First-principles data

Formula  Space group  System  experimental value  Functional  Remark  Result
hexagonal Ge₃C  P6̄m2, #187  (112̄0)-oriented surface, 9.1 Å film  -  PBE  doubtful  electron work function 4.33 eV
hexagonal lithium arsenide (Li₃As)  P6/mmm, #191  (112̄0)-oriented surface, 9.0 Å film  -  PBEsol  -  E_vac − E_CBM 2.98 eV
AgNiIn  I4mm  (100) surface, 6.3 Å film  -  r²SCAN  -  specific surface energy 1.07 J/m^2
monoclinic ordered Mg₀.₈Zn₀.₂S  C2/m, #12  (100)-oriented surface, 15.9 Å film  -  PBE  -  specific surface energy 1.08 J/m^2
BiSbTe₃  -  neutral Te_Bi center in a sheet, 35-atom cell  -  PBE  -  electron work function 4.23 eV
trigonal B₂CTe  P3m1, #156  2D form, 2 layers  -  vdW-DF2  doubtful  electron work function 2.74 eV
Pt3Pd3Si2Ge  P-6  -  -  PET-OMat-S (machine-learned potential)  -  G_Hill 51.76 GPa; polycrystalline Young's modulus (Hill) 141.8 GPa; ω_max(Γ) of the simulation cell 353.0 cm⁻¹; energy relative to the composition-weighted average of PtPdSi and PtPdGe in their P6̄2m forms -10.71 meV atom⁻¹
monoclinic ordered TiGe₀.₅Si₁.₅  C2, #5  (100)-oriented surface, 6.3 Å film  -  r²SCAN  -  near-Fermi-level density of states (DOS, window half-width ≈ 0.2 eV) 0.576 states/eV per atom
Cs2SnI6  Fm-3m  (111) surface, 13.9 Å film  -  PBE+D3  -  E_vac − E_CBM 5.32 eV
orthorhombic GeSc₂SeS₃  Imm2, #44  -  -  LDA  doubtful: it includes the strain energy of another functional's geometry  energy relative to the composition-weighted average of GeSc₂Se₄ and GeSc₂S₄ in their I4̄m2 forms 23.12 meV atom⁻¹
B20 cobalt monogermanide  P2₁3, #198  neutral V_Ge center, 32-atom cell  -  LDA  doubtful: the moment doesn't fit the electron count, so bands are partly filled on this k-mesh  cell spin magnetic moment 2.671 μ_B; largest local spin magnetic moment μ_spin 0.293 μ_B
Si2CGe  P3m1  (11-20) surface, 8.7 Å film  -  PW91  doubtful  near-Fermi-level density of states (DOS, window half-width ≈ 0.2 eV) 0.151 states/eV per atom
rhombohedral CsRbO₆Cl₂  R3m, #160  -  -  PBE+D3  doubtful: it relaxed to a cell whose proportions differ from the given one's by over 8%  S-wave velocity of the polycrystalline material 1.793 km/s; Debye temperature (elastic) 224.0 K
rhombohedral InGaNSb  R3m, #160  -  -  PET-MAD-S 1.6 (machine-learned potential)  -  G_Hill 26.21 GPa; polycrystalline Young's modulus (Hill) 69.84 GPa; C11 108.5 GPa; C12 46.26 GPa; C13 45.27 GPa; C33 137.0 GPa
GdS  Fm-3m  (110) surface, 9.8 Å film  -  PBEsol  not the ground state  average nearest-neighbour interatomic distance 2.720 Å; height difference between the highest and lowest nuclei in the film 7.897 Å; minimum interatomic distance 2.658 Å
BiSb₃Se₂Te₄  -  Ti_Sb center (site 2 of 3) in a sheet, 1 in 6  -  PBE  doubtful: the moment doesn't fit the electron count, so bands are partly filled on this k-mesh  cell spin magnetic moment 0.778 μ_B; largest local spin magnetic moment μ_spin 0.540 μ_B
Ga3AlN4  Pmc21  -  -  PBE  -  V/N 11.5 Å³/atom
rhombohedral ordered AlAs₀.₅Sb₀.₅  R3m, #160  -  -  PBE  -  mh* (harmonic average over directions) 0.182 m₀; G_Hill 33.24 GPa; polycrystalline Young's modulus (Hill) 83.38 GPa; C11 105.4 GPa; C12 33.60 GPa
monoclinic InAl₆  C2/m, #12  (100)-oriented surface, 9.4 Å film  -  PBE+D2  doubtful: it includes the strain energy of another functional's geometry  specific surface energy 1.09 J/m^2
rock-salt TiN  Fm-3m  Sn substituting for Ti, 1 in 16  -  LAK  -  near-Fermi-level density of states (DOS, window half-width ≈ 0.4 eV) 0.364 states/eV per atom
Ge2Sb2Te5  Cm  -  Ge2Sb2Te5 (trigonal, P-3m1): density = 6.441 g/cm³ (X-ray density)  PBE  -  a-axis length 13.69 Å; lattice constant b 6.121 Å; c lattice constant 9.637 Å; density 5.874 g cm⁻³; average nearest-neighbour interatomic distance 2.851 Å; angle β between the conventional lattice vectors a and c 134.0 deg
orthorhombic Ti₃Al₅  Pmmm, #47  neutral V_Al center (site 2 of 4), 32-atom cell, Al-rich  -  MACE-MPA-0 (machine-learned potential)  -  formation enthalpy 1.74 eV
ZnWO4  P2/c  Cl substituting for O (2-fold site), 1 in 16  -  r²SCAN  -  energy of substitution 3.36 eV
orthorhombic ordered TaW₀.₅Mo₁.₅  Amm2, #38  (010)-oriented surface, 6.9 Å film  -  r²SCAN  doubtful  near-Fermi-level density of states (DOS, window half-width ≈ 0.2 eV) 0.899 states/eV per atom